ZrWC in P3m1, neutral W vacancy, 27-atom cell
functional: DFT (PBE)
average DOS within approximately ±0.4 eV of the Fermi level: 0.564 states/eV per atom

GeSiCSn in P63mc, neutral silicon-on-tin antisite, 32 atoms per supercell
functional: r2SCAN meta-GGA
average DOS within approximately ±0.4 eV of the Fermi level: 0.067 states/eV per atom

IrPdGe in P4/nmm, gold incorporated on the palladium sublattice, 1 out of 8
functional: r2SCAN meta-GGA
average DOS within approximately ±0.4 eV of the Fermi level: 0.571 states/eV per atom

AuZnPt4 in Pm
functional: DFT (PBEsol)
average DOS within approximately ±0.4 eV of the Fermi level: 0.723 states/eV per atom